Simulation summary

| formula | symmetry | case | method | remark | result |
|---|---|---|---|---|---|
| Sr2Pt4CuAl3 | P-4m2 | Ga substituting for Al (4-fold site), 1 in 12 | LDA | doubtful: it includes the strain energy of another functional's geometry | substitution energy 0.26 eV |
| monoclinic ordered AlP0.8As0.2 | Cm | (010) surface plane, 7.8 Å slab | HISS | - | calculated smallest direct gap 2.560 eV |
| Si5GeSn4 | C2 | Pb substituting for Si (site 5 of 5), 1 in 15 | HSE06 | - | calculated widest gap near the Fermi level 0.492 eV; calculated gap between filled and empty levels 0.492 eV |
| orthorhombic Al2GaP3 | C2221 | (110) surface plane, 15.5 Å slab | HISS | - | calculated band gap 1.80 eV |
| orthorhombic ClLuO3Se | Pnma | - | MACE-MPA-0 (machine-learned potential) | - | volume 18.3 Å³ per atom |
| cubic HgLaRh4 | F-43m | - | MACE-MPA-0 (machine-learned potential) | - | shear modulus (Hill average) 36.26 GPa; Young's modulus (Hill average) 99.42 GPa; elastic constant C11 169.7 GPa; elastic constant C12 107.7 GPa; elastic constant C44 40.30 GPa; highest zone-centre vibration of the computed cell 223.5 cm⁻¹ |
| tetragonal AlZn | P4/mmm | (110) surface plane, 6.0 Å slab | r²SCAN | - | calculated band gap 0.00 eV |
| orthorhombic Mg2O8Sn5Zn | Pmm2 | - | r²SCAN+rVV10 | - | mean distance from Zn to its 4 nearest neighbours 1.980 Å |
| tetragonal Cu2La3Zn | P4/mmm | - | vdW-DF3-opt2 | - | density of states within about 0.2 eV of the Fermi level 1.091 states/eV per atom |
| tetragonal MoO4Pb | I41md | - | SCAN+rVV10 | doubtful: it includes the strain energy of another functional's geometry | energy of mixing from PbO2 and MoO2 in the P42/mnm structure -184.0 meV/atom |
| monoclinic Al2GaN3 | C2/m | (100) surface plane, 18.5 Å slab | optB88-vdW | doubtful: it includes the strain energy of another functional's geometry | surface energy 1.23 J/m² |
| tetragonal Al7Ba2Zn | P-4m2 | - | HSE06 | - | density of states within about 0.4 eV of the Fermi level 0.247 states/eV per atom |